DFT results

F-43m ZnSe (110)/P-4m2 Ga2AsP (112) [zincblende (110)] interface, fit 2 by r2SCAN+rVV10 with dielectric-dependent hybrid r2SCAN band edges (remark: not checked against measurements) -> valence band offset ΔEv (positive if lower in the substrate) -1.00 eV, conduction band offset ΔEc (positive if lower in the substrate) -0.09 eV
In0.4375Al0.0625Ga0.5P/Ge grown on Ge(110) by HSE06 with spin–orbit coupling -> valence band offset ΔEv (positive if lower in the second layer) -1.027 eV, computed band gap of the first layer 2.050 eV, computed band gap of the second layer 0.716 eV
P-3m1 SrZn2P2 (0001) with a P6/mmm YGa2 (11-20) overlayer by r2SCAN+rVV10 (remark: this method failed a lab check: work of separation) -> W_sep 1.58 J/m^2
Pm-3m TiIr3(110) on P42/mnm SnO2(110) by r2SCAN+rVV10 with HSE06 band edges (remark: this method failed a lab check: a barrier's change between two metals on one substrate) -> Schottky barrier to the conduction band -0.19 eV, Schottky barrier to the valence band 3.05 eV
film of Na (110) on LaOBr (001) by r2SCAN+rVV10 with HSE06 band edges -> Schottky barrier to the conduction band 0.39 eV
Pm-3n V3Sn (100)/R-3m SrZrN2 (10-14) by r2SCAN+rVV10 with HSE06 band edges (remark: this method failed a lab check: a barrier's change between two metals on one substrate) -> Schottky barrier to the conduction band -0.26 eV, Schottky barrier to the valence band 1.41 eV
I-42d CuAlS2 (101)/I-42d CuGaS2 (101) interface, fit 2 by r2SCAN+rVV10 with dielectric-dependent hybrid r2SCAN band edges (remark: not checked against measurements) -> valence band offset ΔEv (positive if lower in the substrate) -0.40 eV, conduction band offset ΔEc (positive if lower in the substrate) 0.75 eV
1L-WSe2 with a Hf0.6Sc0.4O1.8 overlayer by r2SCAN with hybrid band edges (remark: a learned potential made the glass; this method failed its lab check) -> conduction-band offset ΔEc (insulator minus the semiconductor) 1.854 eV, valence-band offset ΔEv (barrier for holes from the semiconductor into the insulator) 2.458 eV
R-3m NaScO2 (10-14) with a R-3m Sb (0001) overlayer by r2SCAN+rVV10 -> shortest nearest-neighbor distance across the interface 3.30 Å, interface dipole 0.44 eV
R-3m Bi2Te2Se (0001) with a P-6c2 BaTiSi3O9 (0001) overlayer by r2SCAN+rVV10 -> W_sep 0.27 J/m^2, shortest nearest-neighbor distance across the interface 2.84 Å, interface dipole -0.23 eV
R-3m MgAl2Se4 (0001) with a Pbam Ca2SnO4 (010) overlayer by r2SCAN+rVV10 -> W_sep 0.34 J/m^2, shortest nearest-neighbor distance across the interface 3.13 Å, interface dipole -0.02 eV
F-43m GaSb (110) with a Pbca PdSe2 (001) overlayer by r2SCAN+rVV10 -> W_sep 0.28 J/m^2, shortest nearest-neighbor distance across the interface 2.67 Å, interface dipole 0.37 eV
P6_3/mmc NiSb (0001)/R-3c Al6Ge5 (11-20) by r2SCAN+rVV10 with HSE06 band edges (remark: this method failed a lab check: a barrier's change between two metals on one substrate) -> Schottky barrier to the conduction band 0.71 eV, Schottky barrier to the valence band 0.10 eV
ScAs/β-Ga2O3 (001) by r2SCAN with HSE06 band edges (remark: this method failed its lab check) -> Schottky barrier to the conduction band 0.09 eV, Schottky barrier to the valence band 4.10 eV
Ti5Si3/InAlP2 (110) by r2SCAN with HSE06 band edges (remark: this method failed a lab check: a barrier's change between two contacts on one III–V crystal; this method failed a lab check: a barrier's change between two nitrides or other such compounds on Si or Ge) -> Schottky barrier to the conduction band 0.85 eV, Schottky barrier to the valence band 1.39 eV
Os/ZnO (10-10) by r2SCAN with HSE06 band edges (remark: this method failed its lab check) -> Schottky barrier to the conduction band 0.28 eV, Schottky barrier to the valence band 2.22 eV
VPt2/ZnSe (001) by r2SCAN -> interfacial energy 1.37 J/m^2
film of Cr (110) on RuO2 (110) by r2SCAN+rVV10 (remark: this method failed its lab check) -> W_sep 3.79 J/m^2, work of adhesion (capped at twice the metal surface energy) 3.79 J/m^2, Young contact angle θY 78 degrees
Fm-3m CaS (100) with a P-6m2 NbN (10-10) overlayer by r2SCAN+rVV10 (remark: this method failed a lab check: work of separation) -> W_sep 0.41 J/m^2
Y_Ni at the NiSi2(110)/Si(110) interface, 1.59×10¹⁴ cm⁻² by HSE06 (remark: another sort of site lies lower; a lone dopant may differ; an idealized interface; the same calculation in r2SCAN failed its lab check) -> electron SBH 0.23 eV, φB,p 0.92 eV
ZrOs2 on diamond(111) by r2SCAN -> interfacial energy 3.39 J/m^2
two-layer RhBr3 by r2SCAN+rVV10 -> work of separation W_sep 0.229 J/m^2, shear-mode force constant per unit area 11.0 GPa/nm, vertical separation Δz from the lower layer's top atom to the upper layer's bottom atom 3.215 Å
Imma Ca3GeO (001) with a Pn-3m SiC2N4 (110) overlayer by r2SCAN+rVV10 -> W_sep 1.05 J/m^2, shortest nearest-neighbor distance across the interface 2.48 Å, interface dipole 2.12 eV
F-43m AlAs (110) with a P-42_1c Pd4Se (100) overlayer by r2SCAN+rVV10 -> shortest nearest-neighbor distance across the interface 2.37 Å, interface dipole 0.05 eV
P6_3mc InN (10-10) with a Pmmn Ag3Sn (100) overlayer by r2SCAN+rVV10 (remark: this method failed a lab check: work of separation) -> W_sep 1.57 J/m^2
Pmmn Cu3Sn(100) on Im-3m Ta(110) by r2SCAN+rVV10 -> W_sep 3.56 J/m^2, shortest nearest-neighbor distance across the interface 2.58 Å, work function difference (film minus the substrate) -0.26 eV
Fd-3m SrPd2(100) on Fm-3m NaBr(100) by r2SCAN+rVV10 -> shortest nearest-neighbor distance across the interface 2.80 Å, interface dipole 1.07 eV
Si1−xGex (x = 0.96875)/In0.3125Al0.1875Ga0.5P grown on Ge(110) by HSE06 with spin–orbit coupling (remark: this method failed a lab check: barrier for electrons) -> conduction band offset ΔEc (positive if lower in the first layer) 0.370 eV
Al(001) on TiSi2(111) (C49 structure) by r2SCAN+rVV10 -> W_sep 1.88 J/m^2, work of adhesion (capped at twice the metal surface energy) 1.88 J/m^2, Young contact angle θY 55 degrees, equilibrium interfacial distance d0 1.71 Å
SrZrxSn1−xO3 (x = 0.75)/BaSnO3 grown on BaSnO3(001) by a dielectric-dependent hybrid with spin–orbit coupling (remark: this method failed a lab check: barrier for electrons) -> conduction band offset ΔEc (positive if lower in the first layer) -3.083 eV
Pnma Ca2GeO4 (100)/P2_1/c As2Se3 (010) interface by r2SCAN+rVV10 with HSE06 band edges -> valence band offset ΔEv (positive if lower in the substrate) -0.81 eV, conduction band offset ΔEc (positive if lower in the substrate) 2.68 eV
P4_2/m PdS (110) with a C2/m MgV2O6 (001) overlayer by r2SCAN+rVV10 -> W_sep 0.29 J/m^2, shortest nearest-neighbor distance across the interface 3.00 Å, interface dipole 0.27 eV